{"formula": "Nb2Ta2CN3", "sg": "P-6m2", "xc": "SevenNet-l3i5 (machine-learned potential)", "mean atomic volume [Å³ per atom]": 11.2}
{"formula": "SnZnO3", "sg": "R3c", "case": "-3.6% isotropic strain within the (0001) plane", "xc": "rigid-ion Morse (force field)", "mean atomic volume [Å³ per atom]": 10.5}